HSE06 hybrid DFT predicts that a neutral Te vacancy (site 3 of 4) in Zn3Al2Te6 in R3 (33-atom cell, from the pure elements) (remark: doubtful: it includes the strain energy of another functional's geometry) has an E_form of 2.75 eV.
r2SCAN+SOC predicts that tetragonal CdRb2SnTe4(100) surface in I-42m (13.1 Å slab) (remark: doubtful: it includes the strain energy of another functional's geometry) has an E_surf of 0.20 J/m2.